trigonal SrGaSiH (P3m1, trigonal), under biaxial strain of +2.4% in the (10-10) plane, other dimensions fixed | GW (G0W0 from HSE06) | calculated lowest direct band-gap energy E_dir 1.780 eV
UCo2Ge2 (I4/mmm), +0.8% biaxial strain in the (001) plane | SevenNet-l3i5 (machine-learned potential) | frequency of the lowest Γ-point optical mode (negative values denote imaginary frequencies) 54.60 cm^-1